Within HSE06, K4U3NpO12 (Im-3m) is found to have a theoretical E_gap of 3.08 eV.

Within r²SCAN, La3AgIn12 (P4/mmm) is found to have a bulk resistivity times mean free path along the axis where the product is largest of 27.5 ×10⁻¹⁶ Ω m².